Simulation summary

the titanium copper silicide Ti4CuSi4 (C2/m) was studied in MACE-MPA-0 (machine-learned potential), where its G_Hill equals 86.55 GPa, its Hill-averaged Young's modulus equals 217.3 GPa, its Poisson's ratio from the Hill-averaged bulk and shear moduli equals 0.256, its longitudinal wave velocity of the polycrystalline aggregate equals 7.487 km s⁻¹, its aggregate shear-wave velocity VS equals 4.290 km s⁻¹ and its Debye temperature derived from elastic moduli equals 583.1 K.

Zr5Se7O (R3m) was studied in DFT (PBEsol), where its volume equals 22 Å3/atom.

Within GAM, Ga2AlN2P (Imm2) is found to have a hole eff. mass (directional harmonic avg.) of 0.483 m₀.

Within revTPSS, ZrNb5Au2 (P-4m2) (remark: doubtful: it includes the strain energy of another functional's geometry) is found to have a formation enthalpy of -0.1 eV atom⁻¹.

Within HISS, a Ti2CSb(11-20) slab (R-3m) (9.6 Å thick film) is found to have a density of electronic states g(E) within roughly 0.2 eV on either side of the Fermi level of 0.385 states/eV per atom.

The Hg_In defect in phi-AgIn2 (I4/mcm) (1-in-16 replacement) was studied in EV93, where its density of electronic states g(E) within roughly 0.4 eV on either side of the Fermi level equals 0.369 states/eV per atom.

Within DFT (PBEsol), the Cl_S defect (site 2 of 2) in Na3BS3 (sodium orthothioborate) (C2/c) (1-in-12 replacement) (remark: doubtful) is found to have a calculated largest energy gap near the Fermi level of 1.947 eV.

a RaSb2O6(11-20) slab (P-31m) (8.0 Å thick film) was studied in PET-MAD-S 1.6+D3(BJ) (machine-learned potential), where its γ_surf equals 1.3 J/m².